DFT results

| Compound | Space group | Case | Method | Result |
|---|---|---|---|---|
| Sc₃Co₆Cd₂In | C2/m | - | PET-OMat-S (machine-learned potential) | Hill shear modulus 51.66 GPa; Hill-averaged Young's modulus 135.2 GPa; frequency of the highest optical mode at Γ in the computed cell 252.2 cm-1; νH 0.309; polycrystalline longitudinal elastic wave velocity vl 4.938 km/s; speed of sound (shear waves, polycrystal) 2.596 km/s |
| diamond (C) | - | +2.4% strain along [111], no Poisson relaxation | r²SCAN | average distance from each atom to its closest neighbor 1.546 Å; shortest C nearest-neighbour distance 1.546 Å; longest C–neighbour distance in the first coordination sphere 1.579 Å |